{"formula": "wz-GaN:Ca,Hf with 25% Ca and 25% Hf as percentages of all cation sites", "case": "unstressed, disorder represented by a single Ga24Ca12Hf12N48 quasirandom cell", "xc": "DFT (LDA)", "remark": "the same calculation in r2SCAN+rVV10 missed its lab check", "optical permittivity perpendicular to c": 6.26, "optical permittivity along c": 6.45}
{"formula": "Al0.83Sc0.17N (wurtzite), Lu content 8.33% of cation sites", "case": "unstressed, disorder represented by a single Al36Sc8Lu4N48 quasirandom cell", "xc": "r2SCAN+rVV10", "remark": "this method missed its lab check", "optical permittivity perpendicular to c": 4.81, "optical permittivity along c": 5.03}
{"formula": "wurtzite AlN with Mg on 8.33% of the cation sites and Zr on 8.33% of the cation sites", "case": "(0001) film at +1% biaxial strain, one quasi-random Al40Mg4Zr4N48 cell", "xc": "DFT (LDA)", "remark": "the same calculation in r2SCAN+rVV10 missed its lab check", "optical permittivity perpendicular to c": 4.92, "optical permittivity along c": 5.20}
{"formula": "wz-AlN:Sr,Ti with 8.33% Sr and 8.33% Ti as percentages of all cation sites", "case": "unstressed, disorder represented by a single Al40Sr4Ti4N48 quasirandom cell", "xc": "DFT-r2SCAN", "remark": "the same calculation in r2SCAN+rVV10 missed its lab check", "optical permittivity perpendicular to c": 4.81, "optical permittivity along c": 5.06}